Simulation summary

Task: estimate the SevenNet-l3i5 (machine-learned potential) result for tetragonal Pt2CoAl3 in P4/mmm.
Answer: mean atomic volume 14 Å^3/atom

Q: What does MACE-MPA-0 (machine-learned potential) give for orthorhombic SnSbO2Cl in Cmcm?
A: The mean atomic volume is 18 Å^3/atom.

Task: estimate the DFT-HSE06 result for SrTeF6 in C2/m.
Answer: mean atomic volume 23 Å^3/atom

Task: estimate the r²SCAN+SOC result for Nb2CuSi2 in Immm.
Answer: mean atomic volume 15 Å^3/atom

Q: What does PET-MAD-S 1.6 (machine-learned potential) give for orthorhombic InGaAsSb in P2221?
A: The mean atomic volume is 29 Å^3/atom.

Task: estimate the DFT-PBEsol result for tetragonal SrSiAs2 in I-42d.
Answer: mean atomic volume 25 Å^3/atom

Task: estimate the DFT-PBEsol result for monoclinic SrSnS2 in Cm.
Answer: mean atomic volume 26 Å^3/atom

Q: What does r²SCAN+rVV10 give for hexagonal Hf3Rh2NiGa3 in P-62m?
A: The mean atomic volume is 16 Å^3/atom.

Q: What does PET-OMat-S (machine-learned potential) give for Li9MgCo2O3 in P-3m1?
A: The mean atomic volume is 13 Å^3/atom.

Task: estimate the PET-OMAD-S (machine-learned potential) result for MgCdS2 in Pna21.
Answer: mean atomic volume 24 Å^3/atom

Q: What does DFT-PBEsol give for Ti8Co7Ir in I4/mmm?
A: The mean atomic volume is 13 Å^3/atom.

Task: estimate the r²SCAN+D3(BJ) result for monoclinic InGa5Se5S in Cm.
Answer: mean atomic volume 25 Å^3/atom